Computed values

HfZr2SiC4 (P3m1, no. 156), (11-20) slab, 6.9-Å-thick slab
functional: DFT (r2SCAN)
ionization energy: 3.23 eV